First-principles data

DFT (PBEsol) run on zinc-blende InAs (space group F-43m), neutral In vacancy, 32-atom cell (remark: doubtful) finished: total spin magnetic moment of the cell = 0.339 μB, largest local spin magnetic moment μ_spin = 0.020 μB
PBE+D3(BJ)-ATM run on ScAl2Ga3As6 (space group P31m), Ti substituting for Al, 1 in 6 (remark: doubtful: the moment doesn't fit the electron count, so bands are partly filled on this k-mesh) finished: total spin magnetic moment of the cell = 0.750 μB, largest local spin magnetic moment μ_spin = 0.427 μB
DFT (r2SCAN) run on TiWO5 (space group Pmc21), neutral O vacancy (site 5 of 5), 28-atom cell finished: total spin magnetic moment of the cell = 2 μB, largest local spin magnetic moment μ_spin = 0.582 μB
r2SCAN+D3(BJ) run on Hf4S5ClSe2 (space group P3m1), pair in the middle configuration (remark: doubtful: the moment doesn't fit the electron count, so bands are partly filled on this k-mesh) finished: total spin magnetic moment of the cell = 0.699 μB, largest local spin magnetic moment μ_spin = 0.044 μB
DFT (PBEsol) run on α-Cr2O3, Mn_Cr, substitution level 1/16 finished: total spin magnetic moment of the cell = 1 μB
DFT (r2SCAN) run on HfZrTi2O8 (space group P2), Nb_Ti (site 2 of 2), substitution level 1/4 finished: total spin magnetic moment of the cell = 1 μB, largest local spin magnetic moment μ_spin = 0.420 μB
optB88-vdW run on Mg3CdZn2Se6 (space group P3m1), V_Mg[0] (site 2 of 3), calculated in a cell of 36 atoms (remark: doubtful: the moment doesn't fit the electron count, so bands are partly filled on this k-mesh) finished: total spin magnetic moment of the cell = 1.556 μB, largest local spin magnetic moment μ_spin = 0.422 μB
PBE+D3(BJ) run on MgCdSn2O6 (space group R3), Al_Sn (site 1 of 2), 25% Al doping finished: total spin magnetic moment of the cell = 1 μB, largest local spin magnetic moment μ_spin = 0.114 μB
r2SCAN+rVV10 run on Pb2ZrTiO6 (space group Pmm2), Bi_Pb, substitution level 1/6 finished: total spin magnetic moment of the cell = 0.917 μB, largest local spin magnetic moment μ_spin = 0.284 μB
r2SCAN+D3(BJ) run on zircon-type LuVO4, Vac_Lu[0], calculated in a cell of 36 atoms finished: total spin magnetic moment of the cell = 3 μB, largest local spin magnetic moment μ_spin = 0.363 μB
DFT (PBEsol) run on ZrPtS2Se2, Cl_Se (next to 1 Pt and 2 Zr) in a sheet, 8.33% Cl doping (remark: doubtful) finished: total spin magnetic moment of the cell = 0.480 μB, largest local spin magnetic moment μ_spin = 0.056 μB
DFT (LDA) run on PbZnSSe (space group P3m1), In_Pb (4-fold site), substitution level 1/8 (remark: doubtful) finished: total spin magnetic moment of the cell = 0.000 μB, largest local spin magnetic moment μ_spin = 0.000 μB
revPBE run on Ge5Si (space group P3m1), P_Si, substitution level 1/4 (remark: doubtful) finished: total spin magnetic moment of the cell = 0.315 μB, largest local spin magnetic moment μ_spin = 0.065 μB
DFT (PBEsol) run on CdZnSeTe (space group P3m1), Bi_Cd (next to 4 Te), substitution level 1/8 (remark: doubtful: the moment doesn't fit the electron count, so bands are partly filled on this k-mesh) finished: total spin magnetic moment of the cell = 0.667 μB, largest local spin magnetic moment μ_spin = 0.119 μB
DFT (PBE) run on ZnSiN2 (space group R3m), V_N[0] (next to 3 Si and 1 Zn), (0001) biaxial strain ε = -1.2% (indexed on the ordered crystal's axes), 28 atoms per cell finished: total spin magnetic moment of the cell = 1 μB, largest local spin magnetic moment μ_spin = 0.244 μB
r2SCAN+D3(BJ) run on Ca3AsCl3 (space group Pm-3m), V_Cl[0], calculated in a cell of 28 atoms finished: total spin magnetic moment of the cell = 1 μB, largest local spin magnetic moment μ_spin = 0.068 μB